Computed values

At the r²SCAN+rVV10 level, a surface Al atom (bonded to 3 O, and to F of the adsorbate; 0.2 Å above the adsorbate-free surface's top heavy atom) beside intact adsorbed CHF3 on bare α-Al2O3(0001) (coverage 0.73 per nm²) shows a minimum Al–O bond length of 1.70 angstrom, a distance from Al to its farthest bonded O neighbor of 1.71 angstrom and an interatomic distance of the Al-F bond (substrate to adsorbate) of 1.94 angstrom.